* clean ruthenium (0001) surface, reaction C3H4F3S* → C3H3F3 + SH* at a full inhibitor layer of CF3C2H4SH (bound by CF3C2H4SH → C3H4SF3* + ½ H2; 5.7 per nm²), lateral cell area: 1.57 nm²: transition-state theory on rev-vdW-DF2//r2SCAN+rVV10 (remark: r2SCAN+rVV10 missed its lab check on layers' densities and losses; with estimated vibrations) Arrhenius activation energy of the forward reaction (250 °C) 1.83 eV, log10 of the rate constant of the forward reaction in s⁻¹ (250 °C) -4.5, log10 of the reverse rate constant in s⁻¹ (250 °C) 7.5